DFT results

compound	space group	case	theory	result
ScSbTe3	Pnma	N on Te's site, site 4c at 0.49 0.25 0.62, in the growth that favours it most	r2SCAN+rVV10 with HSE06 band edges	energy of formation for net charge 0 with the electron chemical potential at the VBM 1.72 eV; energy of formation for net charge -1 with the electron chemical potential at the VBM 1.73 eV
α-Ga2O3	R-3c	(01-12) facet, terminated by O over Ga	r²SCAN	surface formation energy 1.53 J m⁻²
Gd2GeCl2	P-3m1	-	HSE06	computed monolayer bandgap Eg 0.55 eV
LaSb5O12	R-3m	small electron polaron	r²SCAN	self-trapping energy 0.45 eV; level position below the CBM 1.56 eV; energy cost of the lattice distortion 1.11 eV; barrier height for site-to-site hopping 0.18 eV